{"formula": "WRu2In", "sg": "P4/mmm", "xc": "HSE06", "elastic stiffness constant C13 [GPa]": 156.6, "elastic stiffness constant C33 [GPa]": 231.4, "elastic stiffness constant C44 [GPa]": 102.6, "VRH Poisson's ratio": 0.308, "aggregate compressional wave velocity V_P [km/s]": 4.676, "polycrystalline shear wave velocity [km/s]": 2.463}
{"formula": "ordered GaP0.6As0.4", "sg": "R3m", "xc": "PBEsol", "elastic stiffness constant C13 [GPa]": 36.74, "elastic stiffness constant C33 [GPa]": 161.8, "elastic stiffness constant C44 [GPa]": 43.29, "VRH Poisson's ratio": 0.241, "empirically predicted hardness H_V [GPa]": 7.383, "aggregate compressional wave velocity V_P [km/s]": 5.551}
{"formula": "PtAuAgZn", "sg": "P4mm", "xc": "HSE06", "elastic stiffness constant C13 [GPa]": 121.3, "elastic stiffness constant C33 [GPa]": 162.8, "elastic stiffness constant C44 [GPa]": 55.57, "VRH Poisson's ratio": 0.355, "aggregate compressional wave velocity V_P [km/s]": 3.660, "polycrystalline shear wave velocity [km/s]": 1.733}
{"formula": "Mg2HgZn2Se5", "sg": "I-4m2", "xc": "PBEsol", "elastic stiffness constant C13 [GPa]": 46.99, "elastic stiffness constant C33 [GPa]": 71.04, "elastic stiffness constant C44 [GPa]": 26.01, "VRH Poisson's ratio": 0.345, "aggregate compressional wave velocity V_P [km/s]": 3.941, "polycrystalline shear wave velocity [km/s]": 1.919}
{"formula": "ScS", "sg": "P-6m2", "xc": "PBEsol", "elastic stiffness constant C13 [GPa]": 60.77, "elastic stiffness constant C33 [GPa]": 252.5, "elastic stiffness constant C44 [GPa]": 85.25, "VRH Poisson's ratio": 0.239, "aggregate compressional wave velocity V_P [km/s]": 7.316, "polycrystalline shear wave velocity [km/s]": 4.287}
{"formula": "TiIn3", "sg": "I4/mmm", "xc": "HSE06", "elastic stiffness constant C13 [GPa]": 43.76, "elastic stiffness constant C33 [GPa]": 142.2, "elastic stiffness constant C44 [GPa]": 42.35, "VRH Poisson's ratio": 0.267, "aggregate compressional wave velocity V_P [km/s]": 4.321, "polycrystalline shear wave velocity [km/s]": 2.436}
{"formula": "VPd2Au", "sg": "P4/mmm", "xc": "LDA", "elastic stiffness constant C13 [GPa]": 173.3, "elastic stiffness constant C33 [GPa]": 288.8, "elastic stiffness constant C44 [GPa]": 80.33, "VRH Poisson's ratio": 0.354, "aggregate compressional wave velocity V_P [km/s]": 4.840, "polycrystalline shear wave velocity [km/s]": 2.303}
{"formula": "TiMo3", "sg": "P4/mmm", "xc": "r²SCAN", "elastic stiffness constant C13 [GPa]": 144.7, "elastic stiffness constant C33 [GPa]": 351.2, "elastic stiffness constant C44 [GPa]": 74.36, "VRH Poisson's ratio": 0.322, "aggregate compressional wave velocity V_P [km/s]": 6.221, "polycrystalline shear wave velocity [km/s]": 3.186}
{"formula": "Y2TeH4", "sg": "R-3m", "xc": "vdW-DF-cx", "elastic stiffness constant C13 [GPa]": 29.75, "elastic stiffness constant C33 [GPa]": 172.3, "elastic stiffness constant C44 [GPa]": 47.37, "VRH Poisson's ratio": 0.205, "aggregate compressional wave velocity V_P [km/s]": 5.369, "polycrystalline shear wave velocity [km/s]": 3.271}
{"formula": "ordered Cs0.5Rb0.5LaO2", "sg": "P-6m2", "xc": "PBEsol", "elastic stiffness constant C13 [GPa]": 32.07, "elastic stiffness constant C33 [GPa]": 105.1, "elastic stiffness constant C44 [GPa]": 16.92, "VRH Poisson's ratio": 0.307, "aggregate compressional wave velocity V_P [km/s]": 4.397, "polycrystalline shear wave velocity [km/s]": 2.321}
{"formula": "ordered Mg0.375Cd0.125Zn0.5Te", "sg": "P3m1", "xc": "PBEsol", "elastic stiffness constant C13 [GPa]": 27.50, "elastic stiffness constant C33 [GPa]": 77.47, "elastic stiffness constant C44 [GPa]": 13.06, "VRH Poisson's ratio": 0.330, "aggregate compressional wave velocity V_P [km/s]": 3.596, "polycrystalline shear wave velocity [km/s]": 1.810}
{"formula": "KBiF4", "sg": "I41/amd", "xc": "HSE12s", "elastic stiffness constant C13 [GPa]": 49.16, "elastic stiffness constant C33 [GPa]": 127.7, "elastic stiffness constant C44 [GPa]": 27.51, "VRH Poisson's ratio": 0.322, "aggregate compressional wave velocity V_P [km/s]": 4.312, "polycrystalline shear wave velocity [km/s]": 2.210}
{"formula": "Hf3Si3N8", "sg": "R-3m", "xc": "PBEsol", "elastic stiffness constant C13 [GPa]": 151.7, "elastic stiffness constant C33 [GPa]": 476.8, "elastic stiffness constant C44 [GPa]": 84.65, "VRH Poisson's ratio": 0.324, "aggregate compressional wave velocity V_P [km/s]": 6.719, "polycrystalline shear wave velocity [km/s]": 3.431}
{"formula": "YInS2", "sg": "P6_3/mmc", "xc": "PBEsol", "elastic stiffness constant C13 [GPa]": 29.76, "elastic stiffness constant C33 [GPa]": 97.33, "elastic stiffness constant C44 [GPa]": 24.77, "VRH Poisson's ratio": 0.266, "aggregate compressional wave velocity V_P [km/s]": 4.276, "polycrystalline shear wave velocity [km/s]": 2.415}
{"formula": "ordered ScSe0.5Te0.5", "sg": "R-3m", "xc": "PBEsol", "elastic stiffness constant C13 [GPa]": 59.45, "elastic stiffness constant C33 [GPa]": 124.2, "elastic stiffness constant C44 [GPa]": 60.51, "free-carrier plasma energy averaged over all directions [eV]": 3.125, "ω_p (basal plane) [eV]": 3.594, "c-axis unscreened plasma energy [eV]": 1.861}
{"formula": "CdHgZn2Te4", "sg": "P-4m2", "xc": "PBEsol", "elastic stiffness constant C13 [GPa]": 38.27, "elastic stiffness constant C33 [GPa]": 61.36, "elastic stiffness constant C44 [GPa]": 24.90, "VRH Poisson's ratio": 0.325, "aggregate compressional wave velocity V_P [km/s]": 3.307, "polycrystalline shear wave velocity [km/s]": 1.685}
{"formula": "Ti2AlRh", "sg": "P4/mmm", "xc": "PBEsol", "elastic stiffness constant C13 [GPa]": 151.4, "elastic stiffness constant C33 [GPa]": 203.6, "elastic stiffness constant C44 [GPa]": 84.31, "VRH Poisson's ratio": 0.401}
{"formula": "MoAu6Al", "sg": "P4/mmm", "xc": "PBEsol", "remark": "not the ground state", "elastic stiffness constant C13 [GPa]": 160.5, "elastic stiffness constant C33 [GPa]": 181.9, "elastic stiffness constant C44 [GPa]": 48.93, "highest spin moment of any atom [Bohr magnetons]": 1.720, "VRH Poisson's ratio": 0.426, "aggregate compressional wave velocity V_P [km/s]": 3.516}
{"formula": "MoNi2Ru", "sg": "P4/mmm", "xc": "HSE06", "elastic stiffness constant C13 [GPa]": 202.5, "elastic stiffness constant C33 [GPa]": 371.2, "elastic stiffness constant C44 [GPa]": 159.8, "VRH Poisson's ratio": 0.324, "aggregate compressional wave velocity V_P [km/s]": 6.261, "polycrystalline shear wave velocity [km/s]": 3.194}
{"formula": "MgVN2", "sg": "R-3m", "xc": "PBEsol", "elastic stiffness constant C13 [GPa]": 114.6, "elastic stiffness constant C33 [GPa]": 466.3, "elastic stiffness constant C44 [GPa]": 151.0, "free-carrier plasma energy averaged over all directions [eV]": 4.442, "ω_p (basal plane) [eV]": 5.233, "c-axis unscreened plasma energy [eV]": 2.104}
{"formula": "AgGaSn2", "sg": "P4/mmm", "xc": "optPBE-vdW", "elastic stiffness constant C13 [GPa]": 38.19, "elastic stiffness constant C33 [GPa]": 56.93, "elastic stiffness constant C44 [GPa]": 15.13, "VRH Poisson's ratio": 0.395, "aggregate compressional wave velocity V_P [km/s]": 2.854, "polycrystalline shear wave velocity [km/s]": 1.189}
{"formula": "BaLuTe2", "sg": "P4/mmm", "xc": "PBEsol", "elastic stiffness constant C13 [GPa]": 3.46, "elastic stiffness constant C33 [GPa]": 124.7, "elastic stiffness constant C44 [GPa]": 8.93, "free-carrier plasma energy averaged over all directions [eV]": 3.964, "ω_p (basal plane) [eV]": 3.951, "c-axis unscreened plasma energy [eV]": 3.990}
{"formula": "Fe3SnAl2", "sg": "P4/mmm", "xc": "PBEsol", "elastic stiffness constant C13 [GPa]": 136.1, "elastic stiffness constant C33 [GPa]": 294.4, "elastic stiffness constant C44 [GPa]": 124.9, "highest spin moment of any atom [Bohr magnetons]": 0.748, "VRH Poisson's ratio": 0.265, "aggregate compressional wave velocity V_P [km/s]": 6.549}
{"formula": "Nb2ReZn", "sg": "P4/mmm", "xc": "HSE06", "elastic stiffness constant C13 [GPa]": 178.1, "elastic stiffness constant C33 [GPa]": 192.7, "elastic stiffness constant C44 [GPa]": 109.3, "VRH Poisson's ratio": 0.332, "aggregate compressional wave velocity V_P [km/s]": 5.144, "polycrystalline shear wave velocity [km/s]": 2.578}